Calculated properties

MgZrPtPd (space group F$\bar{4}$3m) by GGA-PBEsol → formation energy -0.84 eV atom⁻¹
In$_{3}$Ga$_{2}$AlN$_{6}$ (space group R3) by r²SCAN → formation energy -0.44 eV atom⁻¹
NbW$_{4}$Mo (space group Cmm2) by HSE (remark: doubtful: it includes the strain energy of another functional's geometry) → formation energy -0.04 eV atom⁻¹
TiAl$_{5}$ (space group C2/m) by rev-vdW-DF2 (remark: doubtful: it includes the strain energy of another functional's geometry) → formation energy -0.15 eV atom⁻¹
Lu$_{4}$Te$_{2}$SeS (space group P2/m) by GGA-PBEsol → formation energy -1.48 eV atom⁻¹
MgHfIr$_{2}$ (space group P4/mmm) by DFT-LDA (remark: doubtful: it includes the strain energy of another functional's geometry) → formation energy -0.83 eV atom⁻¹
Y2Cu6Al (space group P-3m1) by r2SCAN+SOC (remark: doubtful: it includes the strain energy of another functional's geometry) → formation energy -0.25 eV atom⁻¹
CaAu$_{2}$GaAl (space group P4/nmm) by MACE-MPA-0 (machine-learned potential) → formation energy -0.61 eV atom⁻¹
PtCoAl$_{3}$ (space group P2$_{1}$/m) by PET-OMat-S (machine-learned potential) → formation energy -0.71 eV atom⁻¹
Hg$_{2}$ZnCd$_{3}$S$_{2}$Se$_{4}$ (space group P1) by r²SCAN → formation energy -0.61 eV atom⁻¹
Na$_{5}$SbO$_{5}$ (space group C2/m) by SCAN (remark: doubtful: it includes the strain energy of another functional's geometry) → formation energy -1.76 eV atom⁻¹
YSc3CNS2 (space group C2/m) by r²SCAN → formation energy -1.85 eV atom⁻¹
Fe$_{2}$NiGa (space group F$\bar{4}$3m) by N12 (remark: doubtful: it includes the strain energy of another functional's geometry) → formation energy -0.25 eV atom⁻¹
CaB2SnO6 (space group R-3) by GGA-PBEsol → formation energy -2.48 eV atom⁻¹
ZrTiO4 (space group I41md) by GGA-PBEsol → formation energy -3.26 eV atom⁻¹; vs observed: ZrTiO4 (Pbcn): formation enthalpy -2024.1 kJ/mol (298 K)
TiNiSi-type MnCoSi by GGA-PBEsol → formation energy -0.49 eV atom⁻¹
Al$_{2}$GeTe (space group I$\bar{4}$2d) by PET-OMat-S (machine-learned potential) → formation energy -0.20 eV atom⁻¹
Y$_{3}$RhAg$_{2}$Ga$_{3}$ (space group P$\bar{6}$2m) by MACE-MPA-0 (machine-learned potential) → formation energy -0.62 eV atom⁻¹
Mg$_{2}$GeSiN$_{4}$ (space group Pmn2$_{1}$) by GGA-PBEsol → formation energy -0.92 eV atom⁻¹
Y3PdZn3Si2 (space group P-62m) by r²SCAN → formation energy -0.76 eV atom⁻¹
ScVSb (space group Pnma) by GGA-PBEsol → formation energy -0.56 eV atom⁻¹
RuAl$_{3}$ (space group P4$_{2}$/mnm) by TPSS (remark: doubtful: it includes the strain energy of another functional's geometry) → formation energy -0.41 eV atom⁻¹
SrMgPt$_{2}$Zn (space group I$\bar{4}$m2) by r2SCAN+SOC (remark: doubtful: it includes the strain energy of another functional's geometry) → formation energy -0.77 eV atom⁻¹
ordered Cu2CdGeSe0.5S0.5Te3 (space group Cm, monoclinic) by GGA-PBEsol → formation energy -0.19 eV atom⁻¹